{"compound": "Si₀.₅Ge₀.₅(100):OH,H with OH bonded to each dimer Si and H to each dimer Ge, on alternate sides of the row", "system": "reaction O-H* + ZnEt2 → O-ZnEt* + C2H6 (first ligand exchange), A = 1.22 nm² per surface cell", "method": "r²SCAN+rVV10", "remark": "one random arrangement of the alloy", "d(H–C) at the TS (bond formed) [angstrom]": 1.42, "d(Zn–O) at the TS (bond formed) [angstrom]": 2.18, "transition-state interatomic distance of the O–H bond broken in the reaction [angstrom]": 1.23, "transition-state interatomic distance of the Zn–C bond broken in the reaction [angstrom]": 2.09, "lower bound on the TS imaginary frequency [cm-1]": 1238}